Simulation summary

compound & space group & case & theory & remark & energy of substitution [eV] \\
\hline
MgTi3C & Pm-3m & In substituting for Mg, 1 in 8 & r2SCAN+SOC & doubtful: it includes the strain energy of another functional's geometry & -1.5 \\